| formula | symmetry | case | method | result |
|---|---|---|---|---|
| Li2Co12P7 | P-6 | - | DFT (PBE) | largest spin moment on one atom 0.000 μB |
| Zr11VO24 | Pmm2 | ε_biax = +3% in the (001) plane, all other strains zero | DFT (PBE) | largest spin moment on one atom 0.729 μB; energy relative to the unstrained cell 31.93 meV/atom; mean in-plane stress, positive in tension 13.93 GPa |
| NaV4Mn3O12 | P-1 | - | PBE+U | largest spin moment on one atom 4.470 μB |
| NaMn2F6 | P321 | - | r2SCAN meta-GGA | largest spin moment on one atom 4.540 μB |